Formula  System  Functional  Remark  ΔE_diss(0 K) [eV]
gas-phase RhCl(CO)3 fragmenting into Rh(CO)3 and atomic chlorine  -  ωB97M-V//ωB97X-D3(BJ)  not checked against measurements  3.71
gas-phase CCl2Br2 fragmenting into CCl2Br and atomic bromine  -  ωB97M-V//ωB97X-D3(BJ)  not checked against measurements  2.20
gas-phase dissociation MgCp(NHMe) → Mg(NHMe) + Cp  -  ωB97M-V//ωB97X-D3(BJ)  not checked against measurements  3.63
gas-phase NHF fragmenting into NF and atomic hydrogen  -  r²SCAN-D4//ωB97X-D3(BJ)  not checked against measurements  3.06
Mg(SiH3)2 → Mg(SiH3) + SiH3 (gas phase)  -  B2GP-PLYP-D3(BJ)//ωB97X-D3(BJ)  not checked against measurements  2.44
the gas-phase dissociation RuCpMe → RuMe + Cp  -  ωB97M-V//ωB97X-D3(BJ)  not checked against measurements; unsure, as CCSD(T) disagrees  3.86
BH(NH2)2 → BH(NH2) + NH2 (gas phase)  -  CCSD(T)//ωB97X-D3(BJ)  not checked against measurements  5.47
gas-phase dissociation ZnMeF → ZnMe + F  -  ωB97M-V//ωB97X-D3(BJ)  not checked against measurements  5.53
the gas-phase dissociation GeCl3(dmp) → GeCl3 + dmp  dmp: 3-dimethylaminopropyl  PBE0-D3(BJ)//ωB97X-D3(BJ)  not checked against measurements  3.27
the gas-phase dissociation SnClBr → SnBr + Cl  -  CCSD(T)//ωB97X-D3(BJ)  not checked against measurements  3.85
gas-phase dissociation Al2Me6 → AlMe3 + AlMe3  -  r²SCAN-D4//ωB97X-D3(BJ)  not checked against measurements  0.97
gas-phase dissociation RuMe2 → RuMe + CH3  -  CCSD(T)//ωB97X-D3(BJ)  not checked against measurements  2.33
the gas-phase dissociation CH2=CF → C2HF + H  parent molecule: 1-fluorovinyl radical  r²SCAN-D4//ωB97X-D3(BJ)  not checked against measurements  2.46
OAc → CO2 + CH3 (gas phase)  parent molecule: the neutral radical of the acetato ligand  CCSD(T)//ωB97X-D3(BJ)  not checked against measurements  -0.68
gas-phase dissociation Co(allyl)(CO) → Co(CO) + allyl  -  PBE0-D3(BJ)//ωB97X-D3(BJ)  not checked against measurements  2.68
the gas-phase dissociation OsOF4 → OsF4 + O  -  ωB97M-V//ωB97X-D3(BJ)  not checked against measurements; a ground state's spin is unsure  4.57